Simulation summary

crystal; symmetry; method; Fermi-level density of states [per eV per atom]
MnNi4Au; F-43m; DFT (r2SCAN); 0.89
Mn2Pd8Si; Immm; DFT (r2SCAN); 0.29
Ti4RuIr3; Fmmm; DFT (r2SCAN); 0.85
Pd2CuIn; I4/mmm; DFT (r2SCAN); 0.24
TiNi4Zn5; P4/mmm; DFT (r2SCAN); 0.44
Sr2NiSi2; C2/m; DFT (r2SCAN); 0.57
Ba3PaZr2O9; P-3m1; DFT (r2SCAN); 0.18
La2Ag3Zn4Ga; P-4m2; DFT (r2SCAN); 0.68
CaLaCuAl7; P4mm; DFT (r2SCAN); 0.25
Ag9InAl2; P4/mmm; DFT (r2SCAN); 0.30
MnRu3Si2; P4/mmm; DFT (r2SCAN); 0.43
SrAu9Al2; I41/amd; DFT (r2SCAN); 0.33